Computed values

Bi2FeO6 (space group P321) | r2SCAN+U | Bader partial charge averaged over Bi sites 2.44 e | Bader partial charge averaged over Fe sites 1.95 e | Bader partial charge averaged over O sites -1.14 e
Ba2AgZrS5 (space group Cmc2_1) | r2SCAN+rVV10 | Bader partial charge averaged over Ag sites 0.43 e | Bader partial charge averaged over Ba sites 1.47 e | Bader partial charge averaged over Zr sites 2.21 e | Bader partial charge averaged over S sites -1.12 e
Ca3PdGa3Si2 (space group P-62m) | r²SCAN | Bader partial charge averaged over Ca sites 1.33 e | Bader partial charge averaged over Pd sites -1.11 e | Bader partial charge averaged over Ga sites -0.10 e | Bader partial charge averaged over Si sites -1.29 e
Rb2KAs2Cl9 (space group P321) | r2SCAN+rVV10 | Bader partial charge averaged over Rb sites 0.88 e | Bader partial charge averaged over K sites 0.90 e | Bader partial charge averaged over As sites 1.36 e | Bader partial charge averaged over Cl sites -0.60 e
URuSn (space group P-62m) | r²SCAN | Bader partial charge averaged over U sites 1.33 e | Bader partial charge averaged over Ru sites -1.21 e | Bader partial charge averaged over Sn sites -0.13 e
pentlandite-type Co8RuS8 | r²SCAN | Bader partial charge averaged over Co sites 0.53 e | Bader partial charge averaged over Ru sites 0.65 e | Bader partial charge averaged over S sites -0.61 e
Rb2MnSeS2 (space group C2/m) | r2SCAN+rVV10 | Bader partial charge averaged over Rb sites 0.82 e | Bader partial charge averaged over Mn sites 1.13 e | Bader partial charge averaged over Se sites -0.87 e | Bader partial charge averaged over S sites -0.95 e
C12H5Cl2F4Hg2NO2 (space group P2_1) | r2SCAN+rVV10 | Bader partial charge averaged over N sites 0.36 e | Bader partial charge averaged over H sites 0.09 e | Bader partial charge averaged over Hg sites 0.76 e | Bader partial charge averaged over C sites 0.20 e | Bader partial charge averaged over O sites -0.49 e | Bader partial charge averaged over Cl sites -0.51 e
HfCoGa5 (space group P4/mmm) | r²SCAN | Bader partial charge averaged over Hf sites 1.39 e | Bader partial charge averaged over Co sites -0.55 e | Bader partial charge averaged over Ga sites -0.17 e
Cr(O2)F4 (space group P-1) | r2SCAN+rVV10 | Bader partial charge averaged over Cr sites 2.24 e | Bader partial charge averaged over O sites 0.06 e | Bader partial charge averaged over F sites -0.59 e
C24H24B2O6 (space group P-1) | r2SCAN+rVV10 | Bader partial charge averaged over C sites 0.09 e | Bader partial charge averaged over H sites 0.04 e | Bader partial charge averaged over B sites 2.25 e | Bader partial charge averaged over O sites -1.30 e
MnFeNiAl (space group F-43m) | r²SCAN | Bader partial charge averaged over Mn sites 0.42 e | Bader partial charge averaged over Fe sites -0.93 e | Bader partial charge averaged over Ni sites -1.24 e | Bader partial charge averaged over Al sites 1.75 e
SnGe5Te7 (space group Cmc2_1) | r2SCAN+rVV10 | Bader partial charge averaged over Sn sites 0.66 e | Bader partial charge averaged over Ge sites 0.40 e | Bader partial charge averaged over Te sites -0.38 e
MgV3O6 (space group P1) | r2SCAN+U | Bader partial charge averaged over Mg sites 1.76 e | Bader partial charge averaged over V sites 2.01 e | Bader partial charge averaged over O sites -1.30 e
MgTaSn (space group P4/nmm) | r²SCAN | Bader partial charge averaged over Mg sites 1.56 e | Bader partial charge averaged over Ta sites 0.06 e | Bader partial charge averaged over Sn sites -1.63 e
C15H20N2O3 (space group Cc) | r2SCAN+rVV10 | Bader partial charge averaged over C sites 0.24 e | Bader partial charge averaged over H sites 0.14 e | Bader partial charge averaged over O sites -1.29 e | Bader partial charge averaged over N sites -1.34 e
Sc6Ge2PTe3 (space group C2/m) | r²SCAN | Bader partial charge averaged over Sc sites 1.62 e | Bader partial charge averaged over Ge sites -1.94 e | Bader partial charge averaged over P sites -1.89 e | Bader partial charge averaged over Te sites -1.31 e
Cu2HfIn (space group Fm-3m) | r²SCAN | Bader partial charge averaged over Cu sites -0.72 e | Bader partial charge averaged over Hf sites 1.47 e | Bader partial charge averaged over In sites -0.03 e
TaRhPt2 (space group P4/mmm) | r²SCAN | Bader partial charge averaged over Ta sites 1.76 e | Bader partial charge averaged over Rh sites -0.33 e | Bader partial charge averaged over Pt sites -0.72 e
V4GaC2P (space group P-6m2) | r²SCAN | Bader partial charge averaged over V sites 1.30 e | Bader partial charge averaged over Ga sites -0.62 e | Bader partial charge averaged over C sites -1.76 e | Bader partial charge averaged over P sites -1.07 e
CuSn(PO4)2 (space group P21/m) | r2SCAN+U | Bader partial charge averaged over Cu sites 1.36 e | Bader partial charge averaged over Sn sites 2.70 e | Bader partial charge averaged over P sites 3.88 e | Bader partial charge averaged over O sites -1.48 e
K2F3 (space group Imma) | r²SCAN | Bader partial charge averaged over K sites 0.89 e | Bader partial charge averaged over F sites -0.59 e
Ba6Ge2N (space group P21/c) | r²SCAN | Bader partial charge averaged over Ba sites 1.09 e | Bader partial charge averaged over Ge sites -2.17 e | Bader partial charge averaged over N sites -1.84 e
AuIn6Sn2 (space group P-62m) | r²SCAN | Bader partial charge averaged over Au sites -1.08 e | Bader partial charge averaged over In sites 0.28 e | Bader partial charge averaged over Sn sites -0.30 e
NaTmS2 (space group R-3m) | r²SCAN | Bader partial charge averaged over Na sites 0.87 e | Bader partial charge averaged over Tm sites 1.98 e | Bader partial charge averaged over S sites -1.42 e
BaAg2AlTe4 (space group I-42m) | r2SCAN+rVV10 | Bader partial charge averaged over Ag sites 0.19 e | Bader partial charge averaged over Ba sites 1.42 e | Bader partial charge averaged over Al sites 2.00 e | Bader partial charge averaged over Te sites -0.95 e
Sc3Rh2Al9 (space group Immm) | r²SCAN | Bader partial charge averaged over Sc sites 1.48 e | Bader partial charge averaged over Rh sites -3.22 e | Bader partial charge averaged over Al sites 0.22 e
C19H14N2 (space group P-1) | r2SCAN+rVV10 | Bader partial charge averaged over C sites 0.09 e | Bader partial charge averaged over H sites 0.06 e | Bader partial charge averaged over N sites -1.29 e
Ti8CO4 (space group P-4m2) | r²SCAN | Bader partial charge averaged over Ti sites 1.04 e | Bader partial charge averaged over C sites -2.19 e | Bader partial charge averaged over O sites -1.53 e
ZrRh5In4 (space group P4/mmm) | r²SCAN | Bader partial charge averaged over Zr sites 1.68 e | Bader partial charge averaged over Rh sites -0.85 e | Bader partial charge averaged over In sites 0.64 e
PbInGaF6 (space group P312) | r²SCAN | Bader partial charge averaged over Pb sites 1.61 e | Bader partial charge averaged over In sites 0.98 e | Bader partial charge averaged over Ga sites 2.18 e | Bader partial charge averaged over F sites -0.79 e
Ga5Ge (space group Cmmm) | r²SCAN | Bader partial charge averaged over Ga sites 0.05 e | Bader partial charge averaged over Ge sites -0.25 e